DFT results

crystal & space group & functional & reflectance (450 nm) [%] & reflectance (550 nm) [%] & reflectance (633 nm) [%] & reflectance (650 nm) [%] \\
\hline
Zr$_{4}$Ru$_{5}$Sn & #123 & r2SCAN & 50 & 49 & 50 & 51 \\
SrAg$_{3}$Mn$_{4}$O$_{12}$ & #204 & r2SCAN+U & 27 & 29 & 23 & 23 \\
CrFeAl$_{2}$ & #225 & r2SCAN & 43 & 42 & 39 & 40 \\
Sr$_{3}$Ni & #63 & r2SCAN+rVV10 & 57 & 59 & 63 & 63 \\